Simulation summary

An O atom (bonded to 1 Ga and 2 Zn; 3.26 Å from the defect) at an O vacancy (charge 0; the missing O was bonded to 4 Zn; nearest metals Zn at 1.6 Å, Zn at 1.8 Å, Zn at 1.8 Å, Zn at 2.9 Å and Zn at 3.1 Å) in amorphous In-Ga-Zn oxide (In:Ga:Zn = 1:3:6) was studied in LAK on r2SCAN geometries (remark: such values missed their lab check; a learned potential made the glass), where its ¹⁷O quadrupolar coupling constant C_Q equals 2.66 MHz. Within r2SCAN with semicore states, an O atom (bonded to 1 Ga and 3 Zn at 1.88 to 2.09 Å) in amorphous gallium-zinc oxide (1:2 Ga:Zn) (defect-free, quenched sample 3) (remark: such values missed their lab check; a learned potential made the glass) is found to have a ¹⁷O quadrupolar coupling constant C_Q of -2.61 MHz. Within HSE06 on r2SCAN geometries, an O atom (bonded to 3 In and 1 Ga; to 2 In and 1 Ga without the defect; 3.03 Å from the defect) at interstitial H (charge -1; as a hydroxyl; nearest metals In at 2.5 Å, In at 2.7 Å, In at 2.8 Å, In at 3.2 Å and In at 3.3 Å) in amorphous oxide with a metal composition of In:Ga:Zn = 4:1:1 (remark: such values missed their lab check; a learned potential made the glass; metals trap two of the electrons, and in HSE06 such forms are almost never as stable as charge +1; includes a lasting rearrangement of the glass) is found to have a ¹⁷O quadrupolar coupling constant C_Q of -1.62 MHz. Within LAK on r2SCAN geometries, an O atom (bonded to 3 In and 1 Zn at 2.00 to 2.27 Å) in amorphous oxide with a metal composition of In:Ga:Zn = 2:1:3 (defect-free, quenched sample 3) (remark: such values missed their lab check; a learned potential made the glass) is found to have a ¹⁷O quadrupolar coupling constant C_Q of 3.85 MHz. Within HSE06 on r2SCAN geometries, an O atom (of a hydroxyl; neighbours Zn at 2.00 Å (which has 5 O), In at 2.26 Å (6 O), In at 2.33 Å (6 O); H at 0.979 Å; 0.98 Å from the defect) at an O vacancy holding two H (charge +2; as one H on metal and a hydroxyl; the missing O was bonded to 3 In and 1 Ga; nearest metals Ga at 1.8 Å, In at 2.2 Å, In at 2.5 Å, In at 2.8 Å and In at 3.6 Å) in amorphous oxide with a metal composition of In:Ga:Zn = 10:1:1 (remark: such values missed their lab check; a learned potential made the glass; includes a lasting rearrangement of the glass) is found to have a ¹⁷O quadrupolar coupling constant C_Q of -6.55 MHz and an EFG asymmetry parameter η of 0.06. An O atom (bonded to 1 Ga and 3 Zn; 2.97 Å from the defect) at interstitial H (charge -1; as a hydroxyl; nearest metals Zn at 2.5 Å, In at 2.6 Å, Zn at 2.9 Å, In at 2.9 Å and Zn at 3.4 Å) in amorphous oxide with a metal composition of In:Ga:Zn = 1:1:4 was studied in LAK on r2SCAN geometries (remark: such values missed their lab check; a learned potential made the glass; metals trap two of the electrons, and in HSE06 such forms are almost never as stable as charge +1; includes a lasting rearrangement of the glass), where its ¹⁷O quadrupolar coupling constant C_Q equals 2.73 MHz. Within DFT-r2SCAN, an O atom (bonded to 2 Ga and 1 Zn; 2.03 Å from the defect) at an O vacancy holding one H (charge +1; as H on metal; the missing O was bonded to 2 Ga and 1 Zn; nearest metals Ga at 1.8 Å, Ga at 1.9 Å, Zn at 2.6 Å, Zn at 2.9 Å and Ga at 3.3 Å) in amorphous gallium-zinc oxide (1:1 Ga:Zn) (remark: such values missed their lab check; a learned potential made the glass) is found to have a ¹⁷O quadrupolar coupling constant C_Q of 5.08 MHz and an EFG asymmetry parameter η of 0.46. Within HSE06 on r2SCAN geometries, an O atom (bonded to 3 Ga; 2.03 Å from the defect) at an O vacancy (charge 0; the missing O was bonded to 3 Ga; nearest metals Ga at 1.4 Å, Ga at 1.7 Å, Ga at 2.3 Å, Ga at 3.3 Å and Ga at 3.4 Å) in amorphous Ga2O3 (remark: such values missed their lab check; a learned potential made the glass; includes a lasting rearrangement of the glass) is found to have a ¹⁷O quadrupolar coupling constant C_Q of 4.88 MHz. An O atom (bonded to 1 In and 2 Ga; 2.71 Å from the defect) at interstitial H (charge -1; as H on metal; nearest metals Ga at 1.5 Å, In at 2.5 Å, Ga at 2.6 Å, Ga at 3.1 Å and In at 3.4 Å) in amorphous indium-gallium oxide (2:1 In:Ga) was studied in HSE06 on r2SCAN geometries (remark: such values missed their lab check; a learned potential made the glass; usually not the lowest form at this charge; includes a lasting rearrangement of the glass), where its ¹⁷O quadrupolar coupling constant C_Q equals 6.17 MHz. An O atom (bonded to 4 In; 3.07 Å from the defect) at an O vacancy (charge +2; the missing O was bonded to 4 In; nearest metals In at 2.2 Å, In at 2.2 Å, In at 2.4 Å, In at 2.4 Å and In at 3.0 Å) in amorphous indium-zinc oxide (5:1 In:Zn) was studied in HSE06 on r2SCAN geometries (remark: such values missed their lab check; a learned potential made the glass), where its ¹⁷O quadrupolar coupling constant C_Q equals 4.03 MHz. An O atom (bonded to 3 Ga; 2.59 Å from the defect) at interstitial H (charge -1; as H on metal; nearest metals Ga at 1.9 Å, In at 1.9 Å, Ga at 3.0 Å, Ga at 3.2 Å and Ga at 3.5 Å) in amorphous indium-gallium oxide (1:5 In:Ga) was studied in LAK on r2SCAN geometries (remark: such values missed their lab check; a learned potential made the glass; usually not the lowest form at this charge), where its ¹⁷O quadrupolar coupling constant C_Q equals 5.31 MHz. An O atom (bonded to 2 In and 1 Ga; 3.99 Å from the defect) at interstitial H (charge +1; as a hydroxyl; nearest metals Ga at 2.4 Å, In at 2.6 Å, In at 2.6 Å, In at 2.7 Å and In at 2.9 Å) in amorphous indium-gallium oxide (1:1 In:Ga) was studied in HSE06 on r2SCAN geometries (remark: such values missed their lab check; a learned potential made the glass), where its ¹⁷O quadrupolar coupling constant C_Q equals 5.69 MHz. An O atom (bonded to 2 In and 2 Zn; to 1 In and 2 Zn without the defect; 2.81 Å from the defect) at an O vacancy (charge +2; the missing O was bonded to 1 In and 3 Zn; nearest metals Zn at 2.3 Å, In at 2.4 Å, Zn at 2.8 Å, Zn at 2.9 Å and Zn at 3.0 Å) in amorphous indium-zinc oxide (1:2 In:Zn) was studied in LAK on r2SCAN geometries (remark: such values missed their lab check; a learned potential made the glass), where its ¹⁷O quadrupolar coupling constant C_Q equals -1.59 MHz. Within HSE06 on r2SCAN geometries, an O atom (bonded to 3 Ga; 3.05 Å from the defect) at an O vacancy with one H 3.4 Å away (charge +1; as H on metal; the missing O was bonded to 1 In and 3 Ga; the metals nearest to the vacant site are Ga at 1.8 Å, Ga at 2.0 Å, Ga at 2.2 Å, In at 2.7 Å and Ga at 3.3 Å) in amorphous In-Ga oxide (In:Ga = 1:2) (remark: such values missed their lab check; a learned potential made the glass) is found to have a ¹⁷O quadrupolar coupling constant C_Q of 5.41 MHz. An O atom (bonded to 1 In and 2 Ga at 1.83 to 2.17 Å) in amorphous oxide with a metal composition of In:Ga:Zn = 1:3:2 (defect-free, quenched sample 6) was studied in r2SCAN with semicore states (remark: such values missed their lab check; a learned potential made the glass), where its ¹⁷O quadrupolar coupling constant C_Q equals 4.55 MHz. Within LAK on r2SCAN geometries, an O atom (bonded to 2 Ga and 1 Zn; 1.61 Å from the defect) at interstitial H (charge +1; as a hydroxyl; nearest metals Zn at 2.5 Å, Ga at 2.5 Å, Ga at 2.6 Å, Zn at 2.6 Å and Ga at 2.7 Å) in amorphous In-Ga-Zn oxide (In:Ga:Zn = 1:4:1) (remark: such values missed their lab check; a learned potential made the glass) is found to have a ¹⁷O quadrupolar coupling constant C_Q of 3.82 MHz. Within DFT-r2SCAN, an O atom (bonded to 1 In and 2 Ga; 2.62 Å from the defect) at interstitial H (charge -1; as a hydroxyl; nearest metals Ga at 2.3 Å, Zn at 2.5 Å, In at 2.6 Å, Ga at 3.1 Å and In at 3.1 Å) in amorphous oxide with a metal composition of In:Ga:Zn = 2:3:1 (remark: such values missed their lab check; a learned potential made the glass; metals trap two of the electrons, and in HSE06 such forms are almost never as stable as charge +1; includes a lasting rearrangement of the glass) is found to have a ¹⁷O quadrupolar coupling constant C_Q of 5.90 MHz and an EFG asymmetry parameter η of 0.19. Within DFT-r2SCAN, an O atom (of a hydroxyl; neighbours Ga at 1.97 Å (which has 4 O), In at 2.16 Å (5 O), Zn at 2.35 Å (5 O); H at 0.994 Å; 0.99 Å from the defect) at interstitial H (charge +1; as a hydroxyl; nearest metals Ga at 2.3 Å, In at 2.5 Å, Ga at 2.8 Å, In at 2.9 Å and Zn at 3.0 Å) in amorphous In-Ga-Zn oxide (In:Ga:Zn = 5:1:3) (remark: such values missed their lab check; a learned potential made the glass; includes a lasting rearrangement of the glass; the sign means little, as η is near 1) is found to have a ¹⁷O quadrupolar coupling constant C_Q of 3.93 MHz and an EFG asymmetry parameter η of 0.94. An O atom (bonded to 1 In, 1 Ga and 1 Zn; 3.58 Å from the defect) at an O vacancy (charge +2; the missing O was bonded to 1 In, 1 Ga and 2 Zn; nearest metals Zn at 1.9 Å, Ga at 2.0 Å, Zn at 2.4 Å, In at 2.5 Å and Ga at 3.2 Å) in InGaZnO4 (amorphous) was studied in DFT-r2SCAN (remark: such values missed their lab check; a learned potential made the glass), where its ¹⁷O quadrupolar coupling constant C_Q equals 5.18 MHz and its EFG asymmetry parameter η equals 0.56. An O atom (bonded to 3 In and 1 Ga; 2.82 Å from the defect) at interstitial H (charge -1; as a hydroxyl; nearest metals Ga at 2.4 Å, In at 2.6 Å, In at 2.7 Å, In at 2.8 Å and In at 2.9 Å) in amorphous indium-gallium oxide (3:1 In:Ga) was studied in LAK on r2SCAN geometries (remark: such values missed their lab check; a learned potential made the glass; metals trap two of the electrons, and in HSE06 such forms are almost never as stable as charge +1; includes a lasting rearrangement of the glass; the sign means little, as η is near 1), where its ¹⁷O quadrupolar coupling constant C_Q equals -1.86 MHz. Within LAK on r2SCAN geometries, an O atom (bonded to 1 Ga and 2 Zn; 1.61 Å from the defect) at interstitial H (charge +1; as a hydroxyl; nearest metals Ga at 2.4 Å, Ga at 2.6 Å, Zn at 2.6 Å, Ga at 2.6 Å and Zn at 3.2 Å) in amorphous Ga-Zn oxide (Ga:Zn = 2:1) (remark: such values missed their lab check; a learned potential made the glass) is found to have a ¹⁷O quadrupolar coupling constant C_Q of -3.32 MHz. Within r2SCAN with semicore states, an O atom (bonded to 1 In, 1 Ga and 1 Zn at 1.84 to 2.15 Å) in amorphous oxide with a metal composition of In:Ga:Zn = 5:1:6 (defect-free, quenched sample 6) (remark: such values missed their lab check; a learned potential made the glass) is found to have a ¹⁷O quadrupolar coupling constant C_Q of 3.05 MHz. Within DFT-r2SCAN, an O atom (bonded to 2 Ga and 1 Zn; 2.77 Å from the defect) at an O vacancy holding two H (charge 0; as two H on metals; the missing O was bonded to 4 In; nearest metals In at 2.1 Å, In at 2.2 Å, In at 2.4 Å, In at 2.6 Å and In at 3.8 Å) in amorphous oxide with a metal composition of In:Ga:Zn = 3:1:1 (remark: such values missed their lab check; a learned potential made the glass; the structure isn't a minimum in HSE06) is found to have a ¹⁷O quadrupolar coupling constant C_Q of 3.94 MHz and an EFG asymmetry parameter η of 0.56. Within DFT-r2SCAN, an O atom (bonded to 3 In; 2.77 Å from the defect) at an O vacancy (charge +2; the missing O was bonded to 2 In and 1 Zn; nearest metals In at 2.4 Å, Zn at 2.6 Å, In at 2.8 Å, In at 3.0 Å and In at 3.1 Å) in amorphous indium-zinc oxide (2:1 In:Zn) (remark: such values missed their lab check; a learned potential made the glass) is found to have a ¹⁷O quadrupolar coupling constant C_Q of 3.06 MHz and an EFG asymmetry parameter η of 0.23.